At the HISS level, Al on Ga's site next to a vacancy of O in beta-Ga2O3 in C2/m (on the Ga site with 6 O neighbours at a mean 2.00 Å and the O site with 4 Ga neighbours at a mean 2.01 Å, net spin 0 μB at charge +2 and 1 μB at charge +1, in a metastable form at charge +1) (remark: one charge is never the lowest (negative U); it has rearranged away from the named sites; the pair isn't bound at some charges) shows an offset ΔQ of the potential energy curve minima for charge states +2 and +1 of 3.07 amu^½ Å and a largest single-atom relaxation between charge states +2 and +1 of 0.19 Å.

At the HSE06 on r2SCAN geometries level, cubic ZnS (F-43m) with a 6.25% Al fraction on the Zn sublattice (1.6×10²¹ cm⁻³) (neutral dopants in a periodic supercell, undoped r2SCAN lattice parameters, without SOC) (remark: this method missed its lab check; the sampled k-points may miss some valleys) shows an optical effective mass of electrons m*_opt of 0.472 m₀ and a Drude plasma frequency of 2.16 eV.

According to harmonic transition-state theory on r2SCAN+rVV10//rev-vdW-DF2, loss of one N atom from adsorbed CH3N to the surface, forming CH3* and N*, on Al-terminated Ni2Al3(10-11) (remark: the same calculation in rev-vdW-DF2 missed its lab check on barriers) has a log10 of the forward rate constant in s⁻¹ at 200 °C of -1.1, a log10 of the forward rate constant in s⁻¹ at 300 °C of 1.6, a log10 of the forward rate constant in s⁻¹ at 400 °C of 3.5 and a base-10 logarithm of the per-site reverse rate constant in s⁻¹ at 300 °C and unit coverages of -11.9.

According to DD-PBE0 on HSE06 geometries, a nearest-neighbor Si_C–S_C pair in diamond (C) (charge -1, spin 1/2, about Cs symmetry, nucleus: C with 4 C at 1.50 to 1.57 Å, 1.5 Å from the atom with the most spin) has an isotropic ¹³C hyperfine coupling constant of 37.9 MHz, an anisotropic ¹³C HFC A_aniso (A∥ = A_iso + 2A_aniso) of 1.08 MHz and a net spin within the atom's Voronoi cell of 0.007 electrons.

According to RPBE on r2SCAN+rVV10 geometries, one Ca atom on a substrate-free 1H-MoTe2 single layer with an isolated Te vacancy in the upper atomic plane of Te (remark: the same calculation in r2SCAN+rVV10 missed its lab check) has a binding energy at the most stable site, relative to the free atom (positive = bound) of 2.87 eV, a saddle-point energy for permeation relative to the free atom of 1.06 eV, an energy at the most stable site relative to an adatom on the pristine sheet of -2.42 eV and a transition-state energy for passing through the sheet, relative to an adatom on the pristine sheet of 1.52 eV.

According to rev-vdW-DF2, the reaction SiH3CH3* → SiH2CH3* + H* on Si-terminated CoSi2(111) precovered with 3.4 (EtCp) per nm² (1.49 nm² cell) (remark: this method missed its lab check on clean surfaces' barriers; the layer has a lower arrangement that the search missed; the barrier may be too high, as the path starts above the reactants' lowest state; the clean surface's cell may differ in width; it binds differently on the clean surface) has a change in apparent activation energy relative to the clean surface, both measured from the gas phase of 1.01 eV.

At the harmonic transition-state theory on rev-vdW-DF2 level, the MoSi2(110) surface step MoOCl4(a) → MoCl4(a) + O(a) (tetragonal phase, Mo/Si-terminated) (remark: this method missed its lab check on barriers; it probably has a faster way to split) shows a log10 of the forward rate constant in s⁻¹ at 200 °C of 5.3, a log10 of the forward rate constant in s⁻¹ at 300 °C of 6.6, a log10 of the forward rate constant in s⁻¹ at 400 °C of 7.6, a base-10 logarithm of the per-site reverse rate constant in s⁻¹ at 300 °C and unit coverages of -0.4 and a log10 of the reactive sticking coefficient at 300 °C of 0.0.

According to GGA-PBEsol, polar o-ZrO2 with 12.5% of the cations replaced by Tb and 3.12% of the O sites left vacant as compensation (zero stress, one Zr28Tb4O62 special quasirandom structure (SQS)) (remark: not checked against measurements; a more distorted form of the stress-free polar phase is lower) has a lattice parameter a of 5.275 Å, a b-axis lattice constant of 5.096 Å and a c-axis length of 5.147 Å.

According to transition-state theory on HSE06-D3(BJ)//r2SCAN+rVV10, the reaction O-AlMe2* + H2O → O-AlMe(OH)* + CH4 (co-reactant's ligand exchange; following O-H* + AlMe3 → O-AlMe2* + CH4; the grafted Al is bonded to one O and one OH of the surface) on hydroxylated (0001) slab of hexagonal La2O3 bearing 10.0 OH per square nanometer of surface (surface cell area 1.20 nm²) (remark: r2SCAN+rVV10 missed its lab check on barriers; a higher saddle may lie on the way; the barrier may be largely the molecule's release from another site) has a log10 of the rate coefficient in s⁻¹ for crossing the barrier out of the adsorbed state at 400 °C of 4.2.

According to LAK + Landauer transport, Cl at the Σ5 (310)[001] symmetric tilt grain boundary in bcc W (substituting for W, 3.15 solute atoms per nm²) (remark: the same calculation in r2SCAN missed its lab check on pure metals' clean boundaries; the solute changed the boundary's structure; may not be converged) has a change in specific resistance relative to the clean grain boundary of 0.86 fΩ m², an area-specific resistance of 2.14 fΩ m², a mean electron reflectivity of 62.1 % and a Landauer conductance per unit cross-sectional area of 0.2902 ×10¹⁵ S/m².

According to r2SCAN+rVV10, the reaction PH3(g) → PH2* + H* (dissociative adsorption; PH2 goes to the Al atom and H to the N atom) at two top atoms that face each other across a trough (bare Al and bare N) on pristine AlN(10-10) (1.23 nm² surface cell) (remark: its k-points omit Γ, so the gap may be too wide) has an E_HOMO − E_vac of the slab before the reaction step of -5.83 eV and an energy of the slab's lowest unoccupied state relative to the vacuum level before reaction of -2.42 eV.

At the r2SCAN+rVV10//rev-vdW-DF2 level, Ru(acac)2(CO)2 adsorbed on Ru(0001) precovered with 5.7 CO per nm² (1.59 nm² cell, acac: acetylacetonate) (remark: the same calculation in rev-vdW-DF2 missed its lab check on clean surfaces) shows an adsorption energy (negative values indicate binding) of -3.55 eV and an adsorption energy penalty vs. the clean surface (positive = weaker binding) of 0.15 eV.

According to r2SCAN+rVV10, the band of the Si-H stretch of SiH bonded to three Si (4 modes per cell) beside the reacting site before the step SiCl4(g) → SiCl3* + Cl* (at two bonded surface atoms (bare Si and bare Si)) on Si(110) surface with all other sites capped by H (1.3 nm² supercell) has an ω_harm (intensity-weighted mean) of 2146 cm⁻¹, a Morse-estimated fundamental ν_01 of 2065 cm⁻¹ and a harmonic band position after H → D exchange of 1543 cm⁻¹.

At the r2SCAN-D4//ωB97X-D3(BJ) level, the gas-phase protolysis MoH2Cp2 + H2O2 → MoH(OOH)Cp2 + H2 (remark: the same calculation in ωB97M-V missed its lab check on transition metals' reaction enthalpies) shows a Δ_rH(298 K) of -26.2 kJ mol⁻¹.

At the PBEsol ΔSCF on r2SCAN+rVV10 geometries level, a Cl atom (bonded to Al of the surface) of reacted SiMe2Cl2 (split into C2H6ClSi (on O) and Cl (on Al)) on clean (0001)-oriented α-Al2O3 surface (surface concentration Γ = 0.73 nm⁻²) (remark: its lab check passed, but had no case like this; other products may be lower) shows a Cl 2p3/2 core-level binding energy (CLBE, from the surface's pre-adsorption vacuum level, aligned to one measured peak) of 203.12 eV.

According to CCSD(T)//ωB97X-D3(BJ), gas-phase ligand exchange between WH2(O)F2 and AlH3 to form WH3(O)F and AlH2F (remark: not checked against measurements) has a Δ_rH(298 K) of -105.8 kJ mol⁻¹.

At the r2SCAN ΔSCF on r2SCAN+rVV10 geometries level, a surface Si atom (bonded to 4 O, and to N of the adsorbate; 1.5 Å below the adsorbate-free surface's top heavy atom) beside intact adsorbed SiH2(NEt2)2 on dehydrated amorphous SiO2 surface exposing strained silicon atoms and bearing 1.4 free OH groups per square nanometer (surface concentration Γ = 0.69 nm⁻²) (remark: its lab check passed, but had no case like this; one small patch, and a learned potential made the glass; the surface is metastable, as it has a lower form; at best metastable, as a reacted form is lower) shows a Si 2p3/2 core-level binding energy (CLBE, from the surface's pre-adsorption vacuum level, aligned to one measured peak) of 109.02 eV, a Si 2p3/2 relative binding energy (substrate line set to zero) of 0.21 eV, an initial-state contribution to the Si 2p3/2 core-level shift relative to the substrate peak of 0.68 eV and a Si 2p3/2 final-state shift vs. the substrate line of -0.47 eV.

According to ωB97M-V/SMD//B3LYP-D4, the aqueous cleavage of the Si-N bond of Si(OH)3-NHSi(OH)3 (a cluster model of silicon nitride) by H3PO4 with H3O⁺ (3 further explicit waters, etchant at 1 mol/L, its parts already together, associative path) (remark: this method missed its lab check; the change with temperature is unreliable; ωB97M-V's Si-N barriers are far below those from measured etch rates) has a ΔG‡(80 °C, largest rise from reactants or any earlier minimum) of 65.7 kJ mol⁻¹, a log10 of the pseudo-first-order Eyring rate constant per bond in s⁻¹ at 80 °C and 1 mol/L preassociated etchant of 3.1, a ΔG‡(160 °C, largest rise from reactants or any earlier minimum) of 85.9 kJ mol⁻¹ and a log10 of the pseudo-first-order Eyring rate constant per bond in s⁻¹ at 160 °C and 1 mol/L preassociated etchant of 2.6.

According to rev-vdW-DF2, the reaction Rh(cod)(Cp)* → Rh(cod)* + (Cp)* on Rh(211) precovered with 11.2 H per nm² (1.78 nm² cell, cod: 1,5-cyclooctadiene) (remark: the barrier may be too high, as the path starts above the reactants' lowest state) has a stretched Rh-C bond length in the TS geometry (bond breaking) of 2.54 Å, a transition-state imaginary-mode wavenumber with immobile slab atoms, sign dropped of 124 cm⁻¹, a total net Bader charge of the adsorbed species in the TS geometry of -0.02 e and a ZPE correction to the forward barrier of -0.09 eV.

At the ωB97X-D3(BJ) level, the transition state for gas-phase ligand exchange between PtCl2(CO)2 and Al(C2H5)3 to give Pt(C2H5)Cl(CO)2 and Al(C2H5)2Cl (S = 0 pathway) shows a breaking platinum–chlorine bond distance of 2.45 Å, a Mayer bond order of the scissile platinum–chlorine bond of 0.49, a breaking aluminum–carbon bond distance of 2.09 Å, a Mayer bond order of the scissile aluminum–carbon bond of 0.79, a Pt-C distance (forming bond) of 2.55 Å and a Mayer bond order (MBO) of the Pt–C bond being formed of 0.17.

At the RPBE//rev-vdW-DF2 level, the reaction SiH2Cl2* → SiH2Cl* + Cl* on Ni/Si-terminated NiSi(111) precovered with 6.9 Cl per nm² (1.16 nm² surface supercell) (remark: not checked against measurements; the layer rearranges into a higher form than its reference, and a lower one may exist) shows a reaction energy with each species adsorbed separately of 0.89 eV.

At the PBEsol on r2SCAN+rVV10 geometries level, Nb-substituted perovskite KTaO3 (1 Nb on Ta sites per 8 formula units) (space group R3m, zero stress, pseudocubic axes with a ≤ b ≤ c) (remark: this method missed its lab check) shows a high-frequency dielectric constant along a of 5.54, a relative permittivity at optical frequencies for E ∥ b of 5.54 and a high-frequency dielectric constant along c of 5.54.

At the optB86b-vdW level, a bilayer of α-In2Se3-type In2Te3 (fourfold side down) in AbBcA CbBaC stacking (atomic planes listed from the bottom, A/B/C for anions and a/b/c for cations) (remark: not checked against measurements; rough, as the gap is nearly or fully closed; a layer's own planes slip at some shifts, so it may keep its form only by symmetry; sensitive to the choice of valence shells) shows an energy relative to AbBcA BaAcB stacking of -4.12 meV per unit cell and a perpendicular distance between facing atomic planes of neighbouring layers of 3.106 Å.

At the binary-encounter-Bethe (BEB) theory on G0W0 levels//ωB97X-D3(BJ) level, gaseous TeEtCl (name: chloro(ethyl)tellurium) (remark: this method missed its lab check) shows a peak total electron-impact ionisation cross-section of 15.1 Å².